With r²SCAN+rVV10 on rev-vdW-DF2 geometries, we obtain for an ordered monolayer of the carboxylic acid C19H38O2 (R-COOH → RCOO* + ½ H2, R = octadecyl) on bare WC(0001), ending in W (3.9 molecules per nm², 2 per cell) (remark: not checked against measurements) a bare-substrate work function of 5.15 eV.